According to r2SCAN+U, Cu2ZnNiO5 (P2/m) has a volume of 10 Å³/atom.